* Ca1 F4 Zn1 in No. 88, Ca on the Zn site: r²SCAN with HSE06 band edges (0/+1) charge transition level above the VBM 1.74 eV, (0/+1) charge transition level below the CBM 6.01 eV
* SrGa2Si2O8 in P21/c, Sr vacancy: DD-RSH-CAM (remark: further charges may be stable) (-1/0) charge transition level above the VBM 2.01 eV, (-1/0) charge transition level below the CBM 6.59 eV, (-2/-1) charge transition level above the VBM 3.43 eV, (-2/-1) charge transition level below the CBM 5.17 eV
* celestine (SrSO₄), F incorporated on the O sublattice, 4c site (0.2, 0.25, 0.54): HSE06 hybrid DFT (-1/+1) charge transition level above the VBM 3.56 eV, (-1/+1) charge transition level below the CBM 4.53 eV
* Al2 Ca2 O5 in No. 69, Ca self-interstitial: r²SCAN with HSE06 band edges (remark: further charges may be stable) (0/+2) charge transition level above the VBM 4.54 eV, (0/+2) charge transition level below the CBM 0.62 eV
* Mg2 P2 Zn1 in No. 156, Zn on the P site, Wyckoff site 1a, x = 0, y = 0, z = 0.61: r²SCAN with HSE06 band edges (remark: further charges may be stable) (+1/+3) charge transition level above the VBM 0.49 eV, (+1/+3) charge transition level below the CBM 1.16 eV, (0/+1) charge transition level above the VBM 0.80 eV, (0/+1) charge transition level below the CBM 0.85 eV, (-1/0) charge transition level above the VBM 0.97 eV, (-1/0) charge transition level below the CBM 0.68 eV
* 3R-MoTe2 in R3m, Te on Mo's site: r²SCAN+rVV10 with HSE06 band edges (remark: further charges may be stable) (-1/0) charge transition level above the VBM 0.58 eV, (-1/0) charge transition level below the CBM 0.67 eV, (-2/-1) charge transition level above the VBM 1.08 eV, (-2/-1) charge transition level below the CBM 0.17 eV
* sillimanite (Al2SiO5) in Pnma, Cl on O's site, site 4c at 0.0 0.25 0.52: r²SCAN with HSE06 band edges (-1/+1) charge transition level above the VBM 5.42 eV, (-1/+1) charge transition level below the CBM 1.65 eV
* Ba1 O5 Ti2 in No. 62, Pm incorporated on the Ba sublattice: HSE06 hybrid DFT (remark: further charges may be stable; 4f levels left out) (0/+1) charge transition level above the VBM 4.08 eV, (0/+1) charge transition level below the CBM 0.45 eV